Calculations on a (101̄0) slab of hexagonal In₃NiMg₃Ge₂ [P6̄2m] (slab thickness = 12.5 Å) with DFT-r2SCAN yield an average DOS within approximately ±0.2 eV of the Fermi level of 0.309 states/eV per atom.